r²SCAN with HSE06 band edges gives the Hf3Rh5–InAlAs2(001) interface (remark: this method failed its lab check) an n-type Schottky barrier height of 0.46 eV and a p-type Schottky barrier height of 0.90 eV.